First-principles data

crystal	space group	system	theory	remark	highest zone-center phonon frequency [cm-1]
L12 PdNi3	-	-	EAM (force field)	without LO-TO splitting	280
hcp Au	P6_3/mmc, hexagonal	biaxial ε∥ = +0.5%, (11-20) plane	EAM (force field)	without LO-TO splitting	125
Ga3In2As2Sb3	Cm, monoclinic	-	PET-OMat-S (machine-learned potential)	without LO-TO splitting	226
Si3N2P2	P2_1/m, monoclinic	-	DFT-PBEsol	without LO-TO splitting	992